Computed values

Q: What does PBEsol give for Hf substituting for W in scheelite SrWO4 [I41/a] (25% Hf) (remark: doubtful: this method may have relaxed the cell to another structure than the given one)?
A: The maximum site-projected spin moment is 0.371 μB.

Q: What does HSE06 give for perovskite YGaO3 [Pnma]?
A: The E_f is -2.85 eV/atom.

Task: estimate the r2SCAN result for substitutional As on the C site (AsC) in RbAgC2 [P4/mmm, No. 123] (site fraction 1/16).
Answer: calculated largest eigenvalue gap in the neighborhood of the Fermi level 1.649 eV and calculated HOMO-LUMO gap 0.394 eV

Task: estimate the PBEsol result for a neutral Sr-site vacancy (VSr) in Sr2Ag3In6 [P31m, No. 157] (33 atoms per supercell, pure elements as reference).
Answer: formation energy E_f 2.85 eV

Task: estimate the HISS result for SnGe7C2(100) [I-4m2, No. 119] (7.4 Å thick).
Answer: workfunction 4.73 eV

Q: What does OFR2 give for a neutral Zr-site vacancy (VZr) in Zr2AuC [P63/mmc, No. 194] (32 atoms per supercell, pure elements as reference) (remark: doubtful: it includes the strain energy of another functional's geometry)?
A: The formation energy E_f is 4.34 eV.

Q: What does optB88-vdW+SOC give for VCrRu2 [P4/mmm, No. 123]?
A: The magnetic moment per atom is 0.64 μB/atom.

Task: estimate the PET-OMat-S (machine-learned potential) result for the (100) surface of RuRh3 [I4/mmm] (3.8 Å film).
Answer: surface energy γ 2.50 J/m²

Q: What does PBEsol give for the (110) surface of Ta2VFe [P4/mmm] (6.5 Å film)?
A: The mean density of states in a window of roughly ±0.2 eV centred on EF is 1.333 states/eV per atom, the spin polarization ratio near the Fermi energy is 11.14 % and the maximum site-projected spin moment is 0.953 μB.

Task: estimate the OFR2 result for CaPdCd [Pnma, No. 62].
Answer: mean density of states in a window of roughly ±0.4 eV centred on EF 0.416 states/eV per atom

Task: estimate the HSE06 result for a neutral O vacancy (site 4 of 4) in EuPO4 [P21/c] (24-atom cell, from the pure elements) (remark: doubtful: it includes the strain energy of another functional's geometry).
Answer: formation energy E_f 5.03 eV

Task: estimate the LDA result for a neutral P antisite on the As site (PAs) (site 1 of 2) in Y8As4PSe3 [R-3m, No. 166] (supercell of 32 atoms).
Answer: mean density of states in a window of roughly ±0.4 eV centred on EF 0.295 states/eV per atom

Q: What does HSE06 give for In2Ga3P3As2 [Cm, No. 8]?
A: The calculated largest eigenvalue gap in the neighborhood of the Fermi level is 0.959 eV and the calculated HOMO-LUMO gap is 0.959 eV.

Q: What does HSE06 give for substitutional Sb on the Si site (Sb_Si) (next to 3 Si, 5 Ta and 2 V) in Ta4V2Si5 [C2/c, No. 15] (site fraction 1/20)?
A: The ΔE_sub is 2.37 eV.

Q: What does PBEsol give for In substituting for Mg in CaMgCu [Pbcm] (1 in 8)?
A: The mean density of states in a window of roughly ±0.4 eV centred on EF is 0.516 states/eV per atom.

Task: estimate the LDA result for MgAg2GeO4 [I-4, No. 82] (remark: doubtful: the gap is so narrow that the bands may be crossed or inverted).
Answer: calculated band gap 0.12 eV